First-principles data

## Ti4InC2Se (P-6m2)
r2SCAN+SOC results
density of states within about 0.2 eV of the Fermi level: 0.261 states/eV per atom

## tetragonal LiYSn2 (I4/mmm, No. 139)
optB88-vdW results
density of states within about 0.2 eV of the Fermi level: 0.351 states/eV per atom
mean Fermi velocity: 6.131 10⁵ m/s